Crystal, Symmetry, Case, Method, Remark, Result
gallium monoarsenide, -, "substitutional cadmium on the gallium site, 1E20 defects/cc, defect charge -1, free-carrier scattering off", PBEsol (partly with r²SCAN force constants) + T-matrix and Boltzmann transport, the same calculation in r2SCAN missed its lab check on dopants that give free carriers; the defect's scattering is probably a little low, relative lowering of the 300 K lattice thermal conductivity 34 %; 1/κ_defective − 1/κ_pristine at room temperature 15 m K/kW
beta-carborundum, -, "substitutional cadmium on the silicon site, charge state +1, 3 unpaired electrons, free-carrier scattering neglected, defect concentration 1 × 10²⁰ cm⁻³", r²SCAN + T-matrix and Boltzmann transport, this method missed its lab check on dopants that give free carriers; the defect's scattering is probably a little low; leaves out scattering by the defect's spin or reorientation; may not be converged in the phonon mesh, relative lowering of the 300 K lattice thermal conductivity 61 %; 1/κ_defective − 1/κ_pristine at room temperature 3.2 m K/kW
aluminium nitride, -, "substitutional phosphorus on the nitrogen site, neutral defects, 1 × 10²⁰ cm⁻³, directionally averaged", HSE06 (partly with r²SCAN force constants) + T-matrix and Boltzmann transport, the same calculation in r2SCAN missed its lab check, relative lowering of the 300 K lattice thermal conductivity 46 %; 1/κ_defective − 1/κ_pristine at room temperature 2.5 m K/kW
β-gallium sesquioxide, C2/m, "fluorine at an interstitial site, defect charge -1, conc. 1E20 cm-3, w/o free-carrier scattering, directional avg.", PBEsol (partly with r²SCAN force constants) + T-matrix and Boltzmann transport, "the same calculation in r2SCAN missed its lab check on dopants that give free carriers; the defect's scattering is probably a little low; probably a little high, from the phonon mesh", relative lowering of the 300 K lattice thermal conductivity 13 %; 1/κ_defective − 1/κ_pristine at room temperature 9.1 m K/kW
β-trisilicon tetranitride, P63/m, "substitutional yttrium on the silicon site, defect charge -1, conc. 1E20 cm-3, w/o free-carrier scattering, directional avg.", HSE06 (partly with r²SCAN force constants) + T-matrix and Boltzmann transport, the same calculation in r2SCAN missed its lab check on dopants that give free carriers; the defect's scattering is probably a little low; this method makes the pure crystal's conductivity far too high; a defect's relative effect may be much too large, relative lowering of the 300 K lattice thermal conductivity 73 %
diamond cubic Si, Fd-3m, "interstitial Li, charge +1, no free-carrier scattering, 1e20 defects/cm³", PBEsol (partly with r²SCAN force constants) + T-matrix and Boltzmann transport, the same calculation in r2SCAN missed its lab check on dopants that give free carriers, relative lowering of the 300 K lattice thermal conductivity 14 %; 1/κ_defective − 1/κ_pristine at room temperature 1.3 m K/kW
magnesium monoxide, -, "substitutional manganese on the magnesium site, charge state +2, 3 unpaired electrons, free-carrier scattering neglected, defect concentration 1 × 10²⁰ cm⁻³", PBEsol (partly with r²SCAN force constants) + T-matrix and Boltzmann transport, the same calculation in r2SCAN missed its lab check on dopants that give free carriers; the defect's scattering is probably a little low; leaves out scattering by the defect's spin or reorientation, relative lowering of the 300 K lattice thermal conductivity 18 %; 1/κ_defective − 1/κ_pristine at room temperature 4.2 m K/kW
α-Al2O3, R-3c, "P on O's site, charge +5, P relaxed off the site, like an interstitial beside a vacancy, no free-carrier scattering, 1e20 defects/cm³, averaged over directions", r²SCAN + T-matrix and Boltzmann transport, this method missed its lab check on dopants that give free carriers; the defect's scattering is probably a little low, relative lowering of the 300 K lattice thermal conductivity 40 %; 1/κ_defective − 1/κ_pristine at room temperature 17 m K/kW